DFT results

crystal  space group  case  theory  remark  ω_max(Γ) [cm⁻¹]
TiRuIrAl  P4mm, No. 99  +1% uniaxial strain along [110]  DFT (PBEsol)  without LO-TO splitting  408
Cd2SSe  P-4m2  -  vdW-DF-cx  without LO-TO splitting  255
InLiO  P4/mmm, No. 123  -  DFT (PBEsol)  without LO-TO splitting  368
TaRuCo2  P4/mmm, No. 123  -  SevenNet-0 (machine-learned potential)  without LO-TO splitting  198